DFT-PBEsol gives MgY3C [Pm-3m, No. 221] (remark: without LO-TO splitting) a highest phonon wavenumber at q = 0 (without LO–TO splitting) of 246 cm^-1.